We ran r2SCAN+rVV10 on rev-vdW-DF2 geometries on an ordered monolayer of the thiol C11H24S (R-SH → RS* + H*, R = undecyl, H* on a surface anion) on clean rutile TiO₂(110) (molecular coverage 2.61 nm⁻², 1 per periodic cell) (remark: not checked against measurements; sensitive to the slab's thickness) and found that its reaction energy per molecule (from the uncoated surface and the gas, negative if favourable) is -1.82 eV.
We ran BEEF-vdW on rev-vdW-DF2 geometries on an ordered monolayer of the carboxylic acid C3H6O2 (R-COOH → RCOO* + ½ H2, R = ethyl) on clean Ir(111) (molecular coverage 5.24 nm⁻², 1 per periodic cell) (remark: not checked against measurements; a thicker slab probably binds a little more strongly) and found that its reaction energy per molecule (from the uncoated surface and the gas, negative if favourable) is -0.53 eV.
We ran optB88-vdW on rev-vdW-DF2 geometries on an ordered monolayer of the carboxylic acid C11H5F17O2 (R-COOH → RCOO* + ½ H2, R = 1H,1H,2H,2H-perfluorodecyl) on clean Au(111) (molecular coverage 3.43 nm⁻², 1 per periodic cell) (remark: not checked against measurements; without the herringbone reconstruction) and found that its reaction energy per molecule (from the uncoated surface and the gas, negative if favourable) is -0.96 eV.
We ran optB88-vdW on rev-vdW-DF2 geometries on an ordered monolayer of the alcohol C10H5F17O (R-OH → RO* + H*, R = 1H,1H,2H,2H-perfluorodecyl, H* on a surface anion) on bare GaN(10-10) (2.03 molecules per nm², 1 per cell) (remark: not checked against measurements) and found that its reaction energy per molecule (from the uncoated surface and the gas, negative if favourable) is -3.71 eV.
We ran r2SCAN+rVV10 on rev-vdW-DF2 geometries on an ordered monolayer of the alkyne C20H38 (C-H* + R-C≡CH → C-CH=CHR*, R = octadecyl) on H-covered diamond(111) with one H per top C site (molecular coverage 3.65 nm⁻², 1 per periodic cell) (remark: not checked against measurements) and found that its reaction energy per molecule (from the uncoated surface and the gas, negative if favourable) is -2.72 eV.
We ran r2SCAN+rVV10 on rev-vdW-DF2 geometries on an ordered monolayer of the phosphonic acid C4H11O3P (R-PO(OH)2 → RPO3H* + H*, R = butyl, H* on a surface anion) on unmodified RuO₂ (110) surface (molecular coverage 2.55 nm⁻², 1 per periodic cell) (remark: not checked against measurements; r2SCAN+rVV10's magnetism here may be an artefact; without spin, though the layer may be magnetic) and found that its reaction energy per molecule (from the uncoated surface and the gas, negative if favourable) is -4.15 eV.
When an ordered monolayer of the thiol C10H5F17S (R-SH → RS* + ½ H2, R = 1H,1H,2H,2H-perfluorodecyl) on bare WC(0001), ending in W (molecular coverage 3.42 nm⁻², 1 per periodic cell) is calculated with BEEF-vdW on rev-vdW-DF2 geometries (remark: not checked against measurements), the reaction energy per molecule (from the uncoated surface and the gas, negative if favourable) is -2.92 eV and the work function of the uncoated surface is 5.09 eV.
We ran BEEF-vdW on rev-vdW-DF2 geometries on an ordered monolayer of the carboxylic acid C5H10O2 (R-COOH → RCOO* + H*, R = butyl, H* on a surface anion) on clean α-Al₂O₃(1-102) surface (molecular coverage 4.11 nm⁻², 1 per periodic cell) (remark: not checked against measurements) and found that its reaction energy per molecule (from the uncoated surface and the gas, negative if favourable) is -2.87 eV.
We ran r2SCAN+rVV10 on rev-vdW-DF2 geometries on an ordered monolayer of the carboxylic acid C12H25NO2 (R-COOH → RCOO* + ½ H2, R = 11-aminoundecyl) on clean Pt(111) (molecular coverage 3.75 nm⁻², 1 per periodic cell) (remark: not checked against measurements) and found that its reaction energy per molecule (from the uncoated surface and the gas, negative if favourable) is -1.33 eV and its work function of the uncoated surface is 5.84 eV.
When an ordered monolayer of the carboxylic acid C7H5F9O2 (R-COOH → RCOO* + ½ H2, R = 1H,1H,2H,2H-perfluorohexyl) on clean Ag(111) (molecular coverage 3.47 nm⁻², 1 per periodic cell) is calculated with optB88-vdW on rev-vdW-DF2 geometries (remark: not checked against measurements), the reaction energy per molecule (from the uncoated surface and the gas, negative if favourable) is -1.05 eV.
We ran optB88-vdW on rev-vdW-DF2 geometries on an ordered monolayer of the alkyne C14H26 (Ge-H* + R-C≡CH → Ge-CH=CHR*, R = dodecyl) on Ge(111), with one H on each top Ge atom (3.61 molecules per nm², 1 per cell) (remark: not checked against measurements) and found that its reaction energy per molecule (from the uncoated surface and the gas, negative if favourable) is -3.27 eV.
When an ordered monolayer of the sulfonic acid C4H10O3S (R-SO3H → RSO3* + H*, R = butyl, H* on a surface anion) on unmodified MgO (100) surface (molecular coverage 3.79 nm⁻², 1 per periodic cell) is calculated with rev-vdW-DF2 (remark: not checked against measurements), the reaction energy per molecule (from the uncoated surface and the gas, negative if favourable) is -1.93 eV and the reaction energy per area (from the uncoated surface and the gas, negative if favourable) is -7.3 eV/nm².